{"compound": "AsNbP", "space_group": "P2/c, monoclinic", "system": "m/n superlattice, m = 2, n = 2", "method": "DFT-r2SCAN", "average P nearest-neighbor distance [angstrom]": 2.433, "average As nearest-neighbor distance [angstrom]": 2.530}